Computed values

We ran SevenNet-l3i5 (machine-learned potential) on Ni2Sc2Si in No. 71 (-2.25% isotropic strain within the (001) plane) and found that its energy relative to the unstrained cell is 12.53 meV/atom and its mean in-plane stress, positive in tension is -5.936 GPa.